First-principles data

Task: estimate the r2SCAN+rVV10 result for an Al atom (bonded to 3 F, and to Cu of the surface) of intact adsorbed AlF3 on uncovered (111) face of copper (surface coverage 1.14 nm⁻²).
Answer: distance from Al to its nearest bonded F neighbour 1.65 Å, longest Al–F bond 1.69 Å, distance from adsorbate Al to the bonded surface Cu atom 2.52 Å and height z (z = 0 at the top heavy atom of the adsorbate-free surface) 2.2 Å

Q: What does r2SCAN+rVV10 give for a surface Al atom (bonded to 2 F and 3 O, and to O of the adsorbate; 0.8 Å below the adsorbate-free surface's top heavy atom; one of 2 alike) beside reacted atomic O (turned into FO (with F from the slab, on Al)) on fluorinated (0001) surface of α-Al2O3 with a bridging F density of 15.3 nm⁻² (surface coverage 0.73 nm⁻²) (remark: other products may be lower)?
A: The distance from Al to its nearest bonded F neighbour is 1.75 Å, the longest Al–F bond is 1.76 Å, the distance from Al to its nearest bonded O neighbour is 1.90 Å, the longest Al–O bond is 1.94 Å and the r(Al_surf–O_ads) is 1.83 Å.